DFT results

compound, symmetry, case, theory, result
Sc₂O₃, Pna2₁, -, r2SCAN, nearest neighbours (Sc–O) 1.96 Å
Sn₂O(C₄O₄)·H₂O, C2/m, Sn-119 Moessbauer spectrometry, r2SCAN+rVV10, mean isomer shift against CaSnO3 or SnO2 3.37 mm/s